First-principles data

We ran HSE06+D3 on GaLaSe$_{2}$ [Pmc2$_{1}$, No. 26] and found that its net spin moment is 0.0 μB per atom.

We ran DFT-r2SCAN on Cd$_{2}$Ca [Imma, No. 74] and found that its formation energy from the elements is -0.4 eV/atom.